First-principles data

PtCoO2 delafossite, under uniaxial strain of +2% in the [0001] direction / PBE (remark: doubtful) / DOS near E_F (about ±0.2 eV) 0.205 states/eV per atom
LaSnRuTiO6 (F-43m) / r2SCAN / DOS near E_F (about ±0.2 eV) 0.280 states/eV per atom / spin polarisation of the electronic states near the Fermi level -99.58 % / maximum atom-resolved spin moment 0.801 μ_B
Nb2C (P-3m1, no. 164), +1.5% shear deformation between [11-20] and [0001] / PBE / DOS near E_F (about ±0.2 eV) 0.455 states/eV per atom / energy difference ΔE with respect to the unstrained lattice 0.469 meV/atom / shear stress τ 0.683 GPa
AgCuAl (I4mm) / PBE / DOS near E_F (about ±0.2 eV) 0.232 states/eV per atom / avg. Fermi velocity v_F 10.91 10⁵ m/s
SbIn (C2/m) / PBEsol / DOS near E_F (about ±0.2 eV) 0.518 states/eV per atom / avg. Fermi velocity v_F 11.76 10⁵ m/s
MnRhCd2 (Fm-3m, no. 225), at 3 GPa / LDA (VWN) / DOS near E_F (about ±0.2 eV) 0.618 states/eV per atom / avg. Fermi velocity v_F 4.421 10⁵ m/s / spin polarisation of the electronic states near the Fermi level -31.10 % / maximum atom-resolved spin moment 3.623 μ_B
delafossite PdCoO2 (R-3m), at 12 GPa / PBE / DOS near E_F (about ±0.2 eV) 0.164 states/eV per atom / avg. Fermi velocity v_F 5.108 10⁵ m/s
SbAlP2 (R3m, no. 160) / r2SCAN (remark: doubtful) / DOS near E_F (about ±0.2 eV) 0.069 states/eV per atom
Ir7Ni (C2/m, no. 12), +1.2% (100) biaxial strain / PBE / DOS near E_F (about ±0.2 eV) 1.106 states/eV per atom
PtPdTe2Se2 (Pm, no. 6), at 0.5 GPa / LDA / DOS near E_F (about ±0.2 eV) 0.423 states/eV per atom
Sr2ScReO6 (Fm-3m) / PBEsol / DOS near E_F (about ±0.2 eV) 0.421 states/eV per atom
NiAuRuAl (Pmmm), at 9 GPa / PBEsol / DOS near E_F (about ±0.2 eV) 0.831 states/eV per atom / avg. Fermi velocity v_F 2.565 10⁵ m/s
HfN (P63mc, no. 186), at 5 GPa / LDA / DOS near E_F (about ±0.2 eV) 0.666 states/eV per atom
Co3Si (P63/mmc, no. 194), magnetic ordering: ferromagnetic / r2SCAN / DOS near E_F (about ±0.2 eV) 0.920 states/eV per atom / spin polarisation of the electronic states near the Fermi level -55.43 % / maximum atom-resolved spin moment 1.313 μ_B
InAu3O2 (R-3m, no. 166) / MS2 / DOS near E_F (about ±0.2 eV) 0.021 states/eV per atom
Co2NiSi6 (I4/mmm, no. 139), +2% (100) biaxial strain / PBE / DOS near E_F (about ±0.2 eV) 0.270 states/eV per atom / energy difference ΔE with respect to the unstrained lattice 9.329 meV/atom / avg. in-plane stress (+ = tension) 5.393 GPa
Ni4MgGa (P-6m2, no. 187), at 10 GPa / revPBE / DOS near E_F (about ±0.2 eV) 0.760 states/eV per atom
NbWS2Se2, nanosheet / r2SCAN+rVV10 / DOS near E_F (about ±0.2 eV) 0.468 states/eV per atom
bcc W / rSCAN / DOS near E_F (about ±0.2 eV) 0.447 states/eV per atom / avg. Fermi velocity v_F 8.508 10⁵ m/s
In2Cu (Fm-3m, no. 225), pressure: 20 GPa, input space group: Fm-3m / PBE+D3(BJ) / DOS near E_F (about ±0.2 eV) 0.267 states/eV per atom / avg. Fermi velocity v_F 13.42 10⁵ m/s
ZrTiSi2 (Pmc21, no. 26), under uniaxial strain of -1% in the [100] direction / LDA / DOS near E_F (about ±0.2 eV) 0.311 states/eV per atom / energy difference ΔE with respect to the unstrained lattice 1.132 meV/atom / axial stress under uniaxial loading (tensile positive) -2.092 GPa
FePt (Pm-3m) / PBE (remark: not the ground state) / DOS near E_F (about ±0.2 eV) 1.340 states/eV per atom / spin polarisation of the electronic states near the Fermi level -81.30 % / maximum atom-resolved spin moment 3.021 μ_B; vs expt.: FePt (chemically ordered): ordered moment = 2.8 μB (for Fe, neutron diffraction)
Ag2Ga2SeTe3 (Pmm2, no. 25), at 4.5 GPa / r2SCAN / DOS near E_F (about ±0.2 eV) 0.389 states/eV per atom
Zr2FeBiTe2 (P-4m2, no. 115) / PW91 / DOS near E_F (about ±0.2 eV) 0.773 states/eV per atom / spin polarisation of the electronic states near the Fermi level -11.95 % / maximum atom-resolved spin moment 2.459 μ_B
RuCoCu2 (Fm-3m, no. 225), at the lattice parameters of RuCoAl2 / PBE / DOS near E_F (about ±0.2 eV) 1.062 states/eV per atom / avg. Fermi velocity v_F 2.554 10⁵ m/s / spin polarisation of the electronic states near the Fermi level -46.76 % / maximum atom-resolved spin moment 1.789 μ_B / isotropically averaged Drude plasma energy 4.337 eV / direction-averaged ρλ 8.757 10⁻¹⁶ Ω m²
TiSSe, nanosheet / PBE / DOS near E_F (about ±0.2 eV) 0.232 states/eV per atom
Si4GeC3 (P-43m, no. 215) / PBE (remark: doubtful) / DOS near E_F (about ±0.2 eV) 0.121 states/eV per atom
GaBNSb (P3m1), +5.4% shear strain between [11-20] and [1-100] / PBEsol / DOS near E_F (about ±0.2 eV) 0.147 states/eV per atom / shear stress τ 3.563 GPa / avg. Fermi velocity v_F 4.584 10⁵ m/s
MnCo2Pt3Ni2 (P4mm, no. 99) / PBEsol / DOS near E_F (about ±0.2 eV) 1.409 states/eV per atom / spin polarisation of the electronic states near the Fermi level -17.89 %
MnFe3Co2Ni2 (Fmmm, no. 69), +2% (001) biaxial strain / LDA / DOS near E_F (about ±0.2 eV) 1.157 states/eV per atom / spin polarisation of the electronic states near the Fermi level -61.71 % / maximum atom-resolved spin moment 3.066 μ_B
Hf2Zr2CN3 (R3m, no. 160) / LDA / DOS near E_F (about ±0.2 eV) 0.284 states/eV per atom
TiMoN (I41md, no. 109), uniaxially strained by +2.4% along [100], zero transverse strain / SCAN / DOS near E_F (about ±0.2 eV) 0.792 states/eV per atom